DFT results

Within r2SCAN meta-GGA, an O atom (bonded to 1 In, 1 Ga and 1 Zn; 3.24 Å from the defect) at an O vacancy holding one H (charge +1; as H on metal; the missing O was bonded to 1 In and 2 Ga; nearest metals Ga at 1.8 Å, In at 2.1 Å, Ga at 2.8 Å, Ga at 3.2 Å and Ga at 3.2 Å) in amorphous In-Ga-Zn oxide (In:Ga:Zn = 1:3:2) (remark: such values missed their lab check; a learned potential made the glass) is found to have a NQCC C_Q for ¹⁷O of 5.87 MHz and an EFG asymmetry parameter η of 0.59.
An O atom (bonded to 4 Zn; 3.51 Å from the defect) at an O vacancy (charge 0; the missing O was bonded to 4 Zn; nearest metals Zn at 1.7 Å, Zn at 1.9 Å, Zn at 2.1 Å, Zn at 2.8 Å and Zn at 2.9 Å) in non-crystalline In-Zn oxide of metal composition In:Zn = 1:5 was studied in HSE06 on r2SCAN geometries (remark: such values missed their lab check; a learned potential made the glass; it may ionize in a larger cell; the sign means little, as η is near 1), where its NQCC C_Q for ¹⁷O equals -2.37 MHz.
Within r2SCAN meta-GGA, an O atom (bonded to 1 In and 3 Zn at 1.91 to 2.16 Å) (the 3rd highest in coupling of 3 such) in non-crystalline In-Zn oxide of metal composition In:Zn = 1:3 (defect-free quenched configuration #4) (remark: such values missed their lab check; a learned potential made the glass) is found to have a NQCC C_Q for ¹⁷O of -3.01 MHz and an EFG asymmetry parameter η of 0.80.
An O atom (bonded to 2 Ga and 1 Zn; 3.08 Å from the defect) at interstitial H (charge -1; as H on metal; nearest metals Zn at 1.6 Å, Zn at 1.9 Å, Ga at 2.2 Å, Ga at 3.0 Å and Ga at 3.1 Å) in non-crystalline Ga-Zn oxide of metal composition Ga:Zn = 1:1 was studied in r2SCAN meta-GGA (remark: such values missed their lab check; a learned potential made the glass; usually not the lowest form at this charge), where its NQCC C_Q for ¹⁷O equals 5.00 MHz and its EFG asymmetry parameter η equals 0.51.
An O atom (bonded to 2 In and 2 Zn; 2.78 Å from the defect) at an O vacancy holding one H (charge -1; as H on metal; the missing O was bonded to 1 In, 1 Ga and 2 Zn; nearest metals Zn at 2.0 Å, In at 2.1 Å, Zn at 2.3 Å, Ga at 2.4 Å and Zn at 2.9 Å) in non-crystalline In–Ga–Zn oxide with [In]:[Ga]:[Zn] = 5:1:6 was studied in LAK on r2SCAN geometries (remark: such values missed their lab check; a learned potential made the glass; it may ionize in a larger cell; metals trap two of the electrons, and in HSE06 such forms are almost never as stable as charge +1), where its NQCC C_Q for ¹⁷O equals 1.49 MHz.
Within LAK on r2SCAN geometries, an O atom (bonded to 2 In and 2 Zn; to 3 In and 2 Zn without the defect; 2.62 Å from the defect) at an O vacancy holding two H (charge +2; as one H on metal and a hydroxyl; the missing O was bonded to 3 In and 1 Zn; nearest metals In at 2.0 Å, In at 2.5 Å, In at 2.6 Å, Zn at 2.6 Å and In at 3.6 Å) in non-crystalline In–Ga–Zn oxide with [In]:[Ga]:[Zn] = 5:1:3 (remark: such values missed their lab check; a learned potential made the glass) is found to have a NQCC C_Q for ¹⁷O of -1.98 MHz.
Within r2SCAN meta-GGA, an O atom (bonded to 1 In, 2 Ga and 1 Zn; 2.62 Å from the defect) at interstitial H (charge -1; as H on metal; nearest metals Zn at 1.8 Å, In at 1.9 Å, Ga at 2.6 Å, Zn at 2.7 Å and Ga at 3.4 Å) in InGaZnO4 (amorphous, low density, 5.53 g/cm³) (remark: such values missed their lab check; a learned potential made the glass; usually not the lowest form at this charge; the sign means little, as η is near 1) is found to have a NQCC C_Q for ¹⁷O of -2.72 MHz and an EFG asymmetry parameter η of 0.98.
An O atom (bonded to 3 In and 1 Ga at 2.07 to 2.21 Å) in amorphous In-Ga-Zn oxide (In:Ga:Zn = 2:1:1) (defect-free, quenched sample 4) was studied in HSE06 on r2SCAN geometries (remark: such values missed their lab check; a learned potential made the glass), where its NQCC C_Q for ¹⁷O equals 2.99 MHz.
An O atom (bonded to 2 In and 2 Zn; 3.19 Å from the defect) at an O vacancy holding one H (charge +1; as H on metal; the missing O was bonded to 3 In; nearest metals In at 2.0 Å, In at 2.3 Å, In at 2.5 Å, Zn at 3.6 Å and In at 3.7 Å) in non-crystalline In–Ga–Zn oxide with [In]:[Ga]:[Zn] = 3:1:2 was studied in HSE06 on r2SCAN geometries (remark: such values missed their lab check; a learned potential made the glass), where its NQCC C_Q for ¹⁷O equals 3.00 MHz.
Within HSE06 on r2SCAN geometries, an O atom (bonded to 2 In and 1 Ga; to 2 In and 2 Ga without the defect; 2.25 Å from the defect) at an O vacancy (charge 0; the missing O was bonded to 1 In and 2 Ga; nearest metals Ga at 1.6 Å, Ga at 1.8 Å, In at 2.2 Å, Ga at 3.2 Å and Ga at 3.5 Å) in amorphous In-Ga oxide (In:Ga = 1:2) (remark: such values missed their lab check; a learned potential made the glass) is found to have a NQCC C_Q for ¹⁷O of -5.10 MHz.
Within LAK on r2SCAN geometries, an O atom (bonded to 4 Zn; 2.87 Å from the defect) (the lower in coupling of 2 such) at an O vacancy holding two H (charge +2; as one H on metal and a hydroxyl; the missing O was bonded to 2 Ga and 1 Zn; nearest metals Ga at 1.4 Å, Zn at 1.9 Å, Ga at 2.3 Å, Zn at 3.6 Å and Zn at 3.6 Å) in non-crystalline Ga-Zn oxide of metal composition Ga:Zn = 1:5 (remark: such values missed their lab check; a learned potential made the glass; includes a lasting rearrangement of the glass; the sign means little, as η is near 1) is found to have a NQCC C_Q for ¹⁷O of -1.77 MHz.
Within r2SCAN meta-GGA, an O atom (of a hydroxyl; neighbours Ga at 1.89 Å (which has 4 O), Zn at 2.05 Å (3 O), Zn at 2.26 Å (5 O); H at 0.976 Å; 0.98 Å from the defect) at interstitial H (charge -1; as a hydroxyl; nearest metals Zn at 2.4 Å, Zn at 2.5 Å, Ga at 2.5 Å, Ga at 2.8 Å and In at 3.2 Å) in non-crystalline In–Ga–Zn oxide with [In]:[Ga]:[Zn] = 1:1:4 (remark: such values missed their lab check; a learned potential made the glass; it may ionize in a larger cell; metals trap two of the electrons, and in HSE06 such forms are almost never as stable as charge +1; includes a lasting rearrangement of the glass) is found to have a NQCC C_Q for ¹⁷O of -5.26 MHz and an EFG asymmetry parameter η of 0.45.
An O atom (bonded to 3 Ga at 1.85 to 2.03 Å) in Ga2O3 with an amorphous structure (defect-free quenched configuration #3) was studied in LAK on r2SCAN geometries (remark: such values missed their lab check; a learned potential made the glass), where its NQCC C_Q for ¹⁷O equals 4.93 MHz.
An O atom (bonded to 3 Ga; 3.18 Å from the defect) at an O vacancy holding one H (charge -1; as H on metal; the missing O was bonded to 3 Ga; nearest metals Ga at 2.1 Å, Ga at 2.2 Å, Ga at 2.3 Å, Ga at 3.1 Å and Ga at 3.7 Å) in amorphous In-Ga oxide (In:Ga = 1:5) was studied in HSE06 on r2SCAN geometries (remark: such values missed their lab check; a learned potential made the glass; metals trap two of the electrons, and in HSE06 such forms are almost never as stable as charge +1; includes a lasting rearrangement of the glass), where its NQCC C_Q for ¹⁷O equals 5.02 MHz.
An O atom (bonded to 1 In and 3 Zn at 1.91 to 2.09 Å) in non-crystalline In-Zn oxide of metal composition In:Zn = 1:2 (defect-free quenched configuration #1) was studied in r2SCAN with semicore states (remark: such values missed their lab check; a learned potential made the glass), where its NQCC C_Q for ¹⁷O equals 1.84 MHz.
Within r2SCAN with semicore states, an O atom (bonded to 1 In and 3 Zn at 1.93 to 2.12 Å) in non-crystalline In-Zn oxide of metal composition In:Zn = 1:1 (defect-free quenched configuration #3) (remark: such values missed their lab check; a learned potential made the glass) is found to have a NQCC C_Q for ¹⁷O of 2.83 MHz.